DFT results

Nowotny–Juza lithium zinc arsenide was studied in r2SCAN, where its B$_{0}$ equals 61 GPa.

Within r2SCAN, Pt$_{24}$CoCa$_{7}$O$_{48}$ (No. 65) is found to have a B$_{0}$ of 209 GPa.

SnGeO$_{4}$ (No. 113) was studied in r2SCAN+rVV10, where its B$_{0}$ equals 230 GPa.

Within r2SCAN+rVV10, MoTa$_{2}$ (No. 139) is found to have a B$_{0}$ of 228 GPa.

GaCuTeS (No. 9) was studied in r2SCAN+rVV10, where its B$_{0}$ equals 71 GPa.

Within r2SCAN, FeZn7 (Fm-3m) is found to have a B$_{0}$ of 102 GPa.

La$_{4}$SiO$_{2}$ (No. 139) was studied in r2SCAN, where its B$_{0}$ equals 73 GPa.

Within r2SCAN, IrTiZr (No. 62) is found to have a B$_{0}$ of 163 GPa.

Hf2TcFe3 (P63/mmc) was studied in r2SCAN, where its B$_{0}$ equals 174 GPa.

monoclinic Pt$_{3}$Si was studied in r2SCAN, where its B$_{0}$ equals 219 GPa.

CuP$_{2}$ (copper diphosphide) (No. 14) was studied in r2SCAN, where its B$_{0}$ equals 99 GPa.

Within r2SCAN+rVV10, Na$_{2}$MoO$_{4}$ (disodium molybdate) (No. 227) is found to have a B$_{0}$ of 64 GPa.

Within r2SCAN, AgPt$_{4}$ (No. 166) is found to have a B$_{0}$ of 229 GPa.

Within r2SCAN, CdHgTe$_{2}$ (No. 122) is found to have a B$_{0}$ of 40 GPa.

Within r2SCAN+rVV10, InAuMg (No. 189) is found to have a B$_{0}$ of 81 GPa.

Within r2SCAN, Pd4GeAs3 (Pm) is found to have a B$_{0}$ of 119 GPa.